DFT results

[HSE06 (on a learned potential's structures, which DFT didn't relax again where its forces were small, with any size correction from that potential's own relaxations, and in HSE06's lattice)] zircon-type ScVO4 (space group I41/amd), ion: H, by: interstitial, directions: 3: migration barrier for interstitial H in all three directions, by HSE06 = 0.60 eV
[a search for hops corrected in HSE06 (with a learned potential, which alone relaxed some or all structures)] SrLa2O4 (space group I-42d), ion: H, by: interstitial, directions: 3: migration barrier for interstitial H in all three directions, by HSE06 = 0.49 eV
[HSE06 (on a learned potential's structures, which DFT didn't relax again where its forces were small, with any size correction from that potential's own relaxations, and in HSE06's lattice)] CaO, ion: H, by: interstitial, directions: 3: migration barrier for interstitial H in all three directions, by HSE06 = 0.63 eV
[a search for hops corrected in HSE06 (with a learned potential, which alone relaxed some or all structures)] GdPaO4 (space group P4/mmm), ion: H, by: interstitial, directions: 3: migration barrier for interstitial H in all three directions, by HSE06 = 0.48 eV
[a search for hops corrected in HSE06 (with a learned potential, which alone relaxed some or all structures)] calcite-type InBO3 (space group R-3c), ion: H, by: interstitial, directions: 3: migration barrier for interstitial H in all three directions, by HSE06 = 1.08 eV
[HSE06 (on a learned potential's structures, which DFT didn't relax again where its forces were small, with any size correction from that potential's own relaxations, and in HSE06's lattice)] BaNd2In2O7 (space group P42/mnm): migration barrier for interstitial H in all three directions, by HSE06 = 0.93 eV
[HSE06 (on a learned potential's structures, which DFT didn't relax again where its forces were small, with any size correction from that potential's own relaxations, and in HSE06's lattice)] Ca2HoTaO6 (space group P21/c): migration barrier for interstitial H in all three directions, by HSE06 = 0.66 eV
[a search for hops corrected in HSE06 (with a learned potential, which alone relaxed some or all structures)] MoO3-II, ion: H, by: interstitial, directions: 3: migration barrier for interstitial H in all three directions, by HSE06 = 0.66 eV